First-principles data

Q: What does PBEsol ΔSCF on r2SCAN+rVV10 geometries give for a surface Hf atom (bonded to 6 O, and to C of the adsorbate; 1.2 Å below the adsorbate-free surface's top heavy atom) beside intact adsorbed CO on bare m-HfO₂(001) surface (adsorption density 0.95 nm⁻²) (remark: its lab check passed, but had no case like this; the surface is metastable, as it has a lower form; a bond of the surface opens; less sure for a transition metal in a compound)?
A: The XPS chemical shift of Hf 4f7/2 from the substrate component is -0.23 eV.

Q: What does r2SCAN+rVV10 give for the reaction P=O + HCl → P(Cl)-OH of one molecule with one P=O bond in borophosphosilicate glass (Si₂₈B₆P₄O₇₅, B:P:Si = 3:2:14) (at one 1.45 Å bond picked for a low transition state, with the attacked P bonded to 4 O, and the double bond's O to 1 P, with the molecule beside it, before it reacts) (remark: the glass is a bond-switching model)?
A: The attacked P···double-bond O distance is 1.47 Å, the interatomic distance from the attacked P center to the Cl of the reacting molecule is 3.61 Å, the distance between the attacking molecule's chlorine and the transferring hydrogen is 1.34 Å and the double-bond O···transferred H distance is 1.60 Å.

Q: What does B3LYP-D4/C-PCM give for the cleavage of the Sc-O bond in Sc(OH)₂(H₂O)-OSi(OH)₃ (a model cluster for Sc silicate) by aqueous HCl (with 3 extra waters treated explicitly, 1 mol L⁻¹ preassembled etchant, metal first coordinates the incoming group) (remark: this method missed its lab check; the metal has fewer neighbors than in many solids, so may react far more easily than its film; the metal may hold too few waters; ωB97M-V's barriers on metals are below measured ones; forms with a further bridge, which can be much lower, were left out)?
A: The rise in G at 25 °C evaluated between the same two points as the ωB97M-V barrier is 55.3 kJ mol⁻¹.

Task: estimate the optB88-vdW//rev-vdW-DF2 result for the reaction Ir(EtCp)(cod)* → Ir(cyclo[CCH2CH2CHCHCH2CH2CH])(EtCp)* + H* on Ir(211) precovered with 1.1 (EtCp) per nm² (1.82 nm² cell, cod: 1,5-cyclooctadiene) (remark: the same calculation in rev-vdW-DF2 missed its lab check on clean surfaces' barriers; the barrier may be far too high, as the path may not begin at the reactant's lowest pose; the layer rearranges into a higher form than its reference, and a lower one may exist; the search may have missed a lower arrangement of the layer; the clean surface was searched harder than the layer).
Answer: change in transition-state energy from the clean surface, with both energies relative to the gas 1.15 eV

Task: estimate the LAK on r2SCAN geometries result for an O atom (bonded to 2 In and 1 Ga; 3.81 Å from the defect) at interstitial H (charge +1; as a hydroxyl; nearest metals Ga at 2.5 Å, In at 2.6 Å, Ga at 2.7 Å, Ga at 2.8 Å and In at 3.2 Å) in amorphous In-Ga oxide (In:Ga = 1:2) (remark: such values missed their lab check; a learned potential made the glass).
Answer: ¹⁷O NMR quadrupolar coupling parameter C_Q -3.42 MHz

Q: What does ωB97M(2) with measured sublimation enthalpies give for the reaction PtF₆(g) + 3 H₂O(g) → Pt(s) + 3/2 O₂(g) + 6 HF(g) (remark: the same calculation in ωB97M-V missed its lab check)?
A: The enthalpy of reaction at 298 K is -3.39 eV.

Task: estimate the GGA-PBEsol result for randomly distributed substitutional Ta on Ru sites in Ru (space group P6₃/mmc) (defect-to-lattice-site ratio 12.0:100).
Answer: rms displacement u_rms of atoms from their lattice sites 0.06 Å and largest eigenvalue of the strain tensor relative to the volume-matched perfect crystal, in any cell, accurate to within 2 points 0.5 %

Q: What does HSE06 at r2SCAN's lattice give for P_{N}–v_{N} in hexagonal GaN (charge +3, Cs symmetry, local vibrational mode: the 3rd highest of 3, in a phonon gap) (remark: its lab check passed, but had no case like this)?
A: The harmonic wavenumber ν̃ is 421 cm⁻¹.

Q: What does HSE06 ΔSCF give for a Hf atom (bonded to 6 O at 1.95 to 2.29 Å; 2.4 Å from the defect's centre; 3.5 Å into the amorphous HfO2 from the interface) at an O vacancy (charge +2; 5.1 Å into the amorphous HfO2 from the interface) in a stack of all-amorphous HfO₂-on-Al₂O₃ stack (remark: atoms' shifts narrowly missed their lab check; one small model of the interface; includes a wider rearrangement of the stack; the frozen core made Hf's shifts 21% too large in test molecules)?
A: The Hf 4f core-level shift (CLS) referenced to the same atom in the defect-free cell is 0.50 eV.

Q: What does harmonic transition-state theory on r2SCAN+rVV10//rev-vdW-DF2 give for the dissociation of adsorbed CH₃CH(CH₂)NCHCNC(CH₃)CH₃ into adsorbed CH₃CH(CH)NCHCNC(CH₃)CH₃ and H on the Co/Si-terminated CoSi₂(110) surface (remark: the same calculation in rev-vdW-DF2 missed its lab check on barriers)?
A: The log10 k_fwd (s⁻¹) at 200 °C is 9.4, the log10 k_fwd (s⁻¹) at 300 °C is 10.1, the log10 k_fwd (s⁻¹) at 400 °C is 10.5 and the log10 of the reverse rate coefficient in s⁻¹ per surface site at 300 °C, for unit coverages of the reacting species is 9.1.

Q: What does HSE give for the point defect Sr_{Hf} in ZrHfO₄ (space group Cmmm) (remark: the host's gap may be too narrow)?
A: The (+1/−2) CTL above the VBM is 0.68 eV and the (+1/−2) CTL below the CBM is 4.68 eV.

Q: What does r²SCAN give for an O atom (bonded to 2 In and 1 Ga; to 3 In and 1 Ga without the defect; 2.31 Å from the defect) at an O vacancy (charge +2; the missing O was bonded to 2 In and 1 Ga; nearest metals Ga at 2.1 Å, In at 2.2 Å, In at 2.3 Å, In at 3.2 Å and Zn at 3.3 Å) in amorphous In-Ga-Zn-O (In:Ga:Zn = 3:1:1) (remark: not checked against measurements; a learned potential made the glass; includes a lasting rearrangement of the glass; without the cell's charged background, about 0.2 eV higher per unit of positive charge; with the core hole its sign may differ)?
A: The O 1s XPS binding energy shift (initial-state approximation) referenced to the mean of all O sites in the defect-free film is 0.07 eV and the initial-state O 1s core-level binding energy shift relative to the same atom in the defect-free structure is 0.08 eV.

Task: estimate the HSE06 on r2SCAN+rVV10 geometries result for Sc-doped monoclinic HfO₂ (P21/c) with Sc on 12.5% of cation sites and charge-compensating vacancies on 3.12% of O sites (coherent with the (001) plane of the polar phase at +2% biaxial strain, in its own most stable orientation, one SQS supercell (Hf₂₈Sc₄O₆₂)) (remark: not checked against measurements).
Answer: relative energy with respect to the ferroelectric Pca2_1 film -92.6 meV per formula unit

Task: estimate the r²SCAN result for diffusion of the Si self-interstitial along the coincidence interface of tetragonal MoSi2(110) with N-terminated WC-type TaN(0001) (4:9 heterointerface supercell, azimuthal angle 0.1°, misfit strain of 2.8% and 2.5% accommodated in TaN) (remark: this method missed its lab check; an idealized interface).
Answer: migration barrier in the easiest direction minus the bulk's, plus the segregation energy -4.99 eV

Task: estimate the r2SCAN+rVV10 with HSE06 band edges result for Pd on Bi's site in rhombohedral Bi2Te3 (space group R-3m) (remark: this method missed its lab check on levels).
Answer: 0–0 transition energy for hole capture starting from charge state -1 0.51 eV, reorganization energy for hole capture by the q = -1 defect 0.21 eV, mean phonon energy ħω for hole capture at q = -1 8 meV, lower-bound Huang-Rhys factor for capture of a hole by the defect with charge -1 25.4, ΔEb (classical, nonradiative hole capture, q = -1) 0.11 eV and emission bandwidth at 300 K for hole capture by a center of charge -1 0.24 eV

Task: estimate the transition-state theory on RPBE//r2SCAN+rVV10 result for the reaction O-Sn(NMe2)3* + H2 → O-SnH(NMe2)2* + HNMe2 (co-reactant's ligand exchange; following O-H* + Sn(NMe2)4 → O-Sn(NMe2)3* + HNMe2; the grafted Sn is bonded to one O of the surface) on α-cristobalite SiO₂(101) with a single-silanol density of 4.9 nm⁻² (calculated in a cell of 1.63 square nanometers) (remark: r2SCAN+rVV10 missed its lab check on barriers).
Answer: log10 of the barrier-crossing rate in s⁻¹ per vacant site from the gas phase at 100 °C and 1 Torr -10.8, log10 of the barrier-crossing rate in s⁻¹ per vacant site from the gas phase at 200 °C and 1 Torr -7.7, log10 of the barrier-crossing rate in s⁻¹ per vacant site from the gas phase at 300 °C and 1 Torr -5.7 and log10 of the barrier-crossing rate in s⁻¹ per vacant site from the gas phase at 400 °C and 1 Torr -4.3

Q: What does DD-PBE0 on HSE06 geometries give for Be_{Al}–Mg_{Al} in wurtzite AlN (space group P6₃mc) (charge 0, spin 1, about C1 symmetry, nucleus: N with 1 Be at 1.70 Å, 2 Al at 1.92 to 1.95 Å and 1 Mg at 2.21 Å, 3.22 Å from the atom with the most spin)?
A: The ¹⁴N isotropic hyperfine coupling constant is 9.69 MHz, the ¹⁴N anisotropic hyperfine constant b (A∥ = a + 2b) is 16.5 MHz, the e²Qq/h (¹⁴N) is 5.45 MHz and the atomic spin population (Voronoi partitioning) is 0.735 electrons.

Task: estimate the HSE06 on r2SCAN+rVV10 geometries result for γ-InSe (R3m) with P on 6.25% of the Se sites (1.1×10²¹ cm⁻³) (bulk layered crystal, periodic array of neutral dopants, site beside 3 In (in its layer's lower half, along z), at the undoped r2SCAN+rVV10 lattice, site symmetry 3m, no spin-orbit coupling) (remark: this method missed its lab check; another form is close in energy, and other methods may prefer it; the mass is rough, as the band is strongly mixed).
Answer: optical m* for p-type carriers 0.626 m_e and unscreened plasma frequency 1.53 eV

Task: estimate the LAK on r2SCAN geometries result for a Zn atom (bonded to 4 O; to 5 O without the defect; 2.26 Å from the defect) at an O vacancy holding one H (charge +1; as H on metal; the missing O was bonded to 2 Ga and 1 Zn; nearest metals Ga at 1.9 Å, Ga at 1.9 Å, Zn at 2.3 Å, Zn at 3.6 Å and Zn at 3.7 Å) in amorphous In-Ga-Zn oxide (In:Ga:Zn = 1:4:1) (remark: such values missed their lab check; a learned potential made the glass).
Answer: C_Q(⁶⁷Zn) 23.8 MHz

Q: What does transition-state theory on ωB97M(2)//PBE0-D3(BJ) give for the gas-phase reaction SiH3Ph → SiH2 + C6H6 (remark: not checked against measurements)?
A: The log10 of the HPL rate constant k∞ in s⁻¹ at 200 °C is -18.4, the log10 of the HPL rate constant k∞ in s⁻¹ at 300 °C is -12.9 and the log10 of the HPL rate constant k∞ in s⁻¹ at 400 °C is -8.9.

Task: estimate the rev-vdW-DF2//r2SCAN+rVV10 result for the etch step (*Ge)GeF3 + HCl(g) → *GeH + GeClF3(g) (HCl breaking the last Ge-Ge back bond; once the site has reacted with 2 F2) on Ge(111) with one F on each top Ge atom (simulation cell with a 1.25 nm² cross-section parallel to the surface) (remark: not checked against measurements; an adsorbed atom starts beneath the surface; other bonds change too).
Answer: E_rxn, isolated reactants to isolated products 0.70 eV and energy change from the separated reactants to the products as adsorbed, desorption not included 0.22 eV

Task: estimate the r2SCAN on r2SCAN+rVV10 geometries result for a C atom (bonded to 3 H and C; C-C 1.51 Å) of intact adsorbed Ru(EtCp)2 on clean Mo(110) surface (adsorption density 0.89 nm⁻²) (remark: partly dissociated, with a bond stretched by over 18%).
Answer: Bader charge on C in the ground state 0.01 e, final-state Bader charge of C, including the core-hole charge -1.10 e and core-hole-induced increase in the adsorbate's Bader electron count (overestimates CT) 0.62

Task: estimate the HSE06 on r2SCAN geometries result for an H atom (neighbours Zn at 1.73 Å (which has 4 O), In at 1.77 Å (4 O); nearest O at 2.38 and 2.48 Å) at an O vacancy with one H 2.7 Å away (charge -1; as H on metal; the missing O was bonded to 1 In and 2 Zn; the metals nearest to the vacant site are Zn at 1.2 Å, Zn at 1.8 Å, In at 2.3 Å, Ga at 2.9 Å and Ga at 2.9 Å) in amorphous InGaZnO₄ (a-InGaZnO₄) (remark: such values missed their lab check, which had only other elements; a learned potential made the glass; metals trap two of the electrons, and in HSE06 such forms are almost never as stable as charge +1).
Answer: ²H QCC (C_Q) 0.089 MHz and ηQ 0.04

Q: What does optB88-vdW//rev-vdW-DF2 give for Rh(acac)* → Rh* + acac* on the Rh(100) surface (acac: acetylacetonate) (remark: the same calculation in rev-vdW-DF2 missed its lab check; the barrier may be too low, as DFT didn't follow the whole path)?
A: The barrier height from the adsorbed reactant to the transition state is 0.84 eV.